Simulation summary

We ran PBE on CsCl-type CsH in #221 (remark: without LO-TO splitting) and found that its highest phonon wavenumber at q = 0 (without LO–TO splitting) is 286 cm-1.
We ran PBEsol on tetragonal NbHfRu4Si4 in #123 and found that its formation energy from the elements is -0.59 eV per atom.
When In2GaAlS6 in P-6m2 is calculated with PBEsol, the wavenumber of the lowest-lying optical phonon at the Brillouin zone centre (negative if imaginary) is -122.1 cm-1.
When CdZn2Te3 in P3m1 is calculated with vdW-DF-cx, the theoretical direct gap Eg,dir is 0.879 eV.
We ran PBE on rhombohedral NbTaLi2O6 in #146 (ε_biax = +1.5% in the (0001) plane, all other strains zero) and found that its nearest-neighbor distance averaged over all atoms is 1.955 Å, its shortest Nb–neighbor distance in the first coordination shell is 1.904 Å and its longest Nb–X distance (X = first-shell neighbor) is 2.138 Å.
We ran MACE-MPA-0 (machine-learned potential) on orthorhombic Sn8CuAu in #21 and found that its V/N is 25.4 Å3/atom.
We ran PBEsol on MoAg in Cmmm (-0.8% biaxial strain in the (001) plane) and found that its V/N is 15.6 Å3/atom.
When MgPb2TeO6 in Fm-3m is calculated with HSE06@PBE, the theoretical energy gap is 3.62 eV.
When cubic ReMgSr2O6 in #225 is calculated with r2SCAN, the near-Fermi-level density of states (DOS, window half-width ≈ 0.2 eV) is 0.326 states/eV per atom, the spin polarization near the Fermi level is 99.29 %, the Voigt–Reuss–Hill shear modulus is 76.60 GPa, the E_Hill is 195.8 GPa, the elastic stiffness constant C11 is 239.1 GPa and the elastic stiffness constant C12 is 101.3 GPa.
When an ultrathin sheet of GeSn2S3Se3 is calculated with r2SCAN, the average electron effective mass is 0.33 m_0.
When Sn4SeTe3 in P4/mmm (-4.5% biaxial strain in the (001) plane) is calculated with PBEsol, the strain-induced change in total energy is 64.63 meV per atom and the ⟨σ∥⟩ (tension positive) is -8.706 GPa.
We ran HSEsol on orthorhombic LiSbSe2 in #59 (remark: doubtful: it includes the strain energy of another functional's geometry) and found that its relative energy vs. I41/amd ordering is 9.444 meV per atom.
We ran WC on PdAu3Sn2 in C2/m (+1.5% biaxial strain in the (001) plane) and found that its near-Fermi-level density of states (DOS, window half-width ≈ 0.4 eV) is 0.391 states/eV per atom.
We ran PBE on orthorhombic Sn2ScKO6 in #25 (ε_biax = +1.5% in the (010) plane, all other strains zero) (remark: doubtful) and found that its directionally averaged hole effective mass (harmonic mean) is 3.323 m_0 and its strain-induced change in total energy is 3.823 meV per atom.
When monoclinic Ni4SrO7 in #15 is calculated with r2SCAN, the magnetization M is 0.00 μ_B/atom.
When monoclinic PbCu2O2 in #15 is calculated with PBE+rVV10L, the average electron effective mass is 0.42 m_0.
We ran r2SCAN on trigonal TiLuSO6 in #149 and found that its near-Fermi-level density of states (DOS, window half-width ≈ 0.2 eV) is 0.480 states/eV per atom.
We ran PBEsol on rhombohedral Na2HCl in #166 ((0001)-plane biaxial strain: -2.4%) and found that its out-of-plane strain normal to (0001) is 1.392 %.
When monoclinic GeSi5N8 in #6 ((010)-plane biaxial strain: -2%) is calculated with r2SCAN, the V/N is 10.4 Å3/atom.
When hexagonal KGeAsCl2 in #187 is calculated with PBE, the near-Fermi-level density of states (DOS, window half-width ≈ 0.2 eV) is 1.173 states/eV per atom.
When a sheet of C (-2% uniaxial strain in its plane, at right angles to a shortest lattice vector) is calculated with PBEsol (remark: doubtful), the E_vac − EF is 4.23 eV.
When InAlO3 in R3c (+2% uniaxial strain along [1-100]) is calculated with SevenNet-0 (machine-learned potential), the strain-induced change in total energy is 3.059 meV per atom and the σ_uniaxial (tensile > 0) is 4.586 GPa.
When monoclinic MnMg2Se3 in #12 is calculated with PBEsol, the magnetization M is 0.00 μ_B/atom.
We ran r2SCAN on cubic Sn2Ga in #225 and found that its elastic stiffness constant C11 is 54.00 GPa, its elastic stiffness constant C12 is 45.84 GPa and its elastic stiffness constant C44 is -9.09 GPa.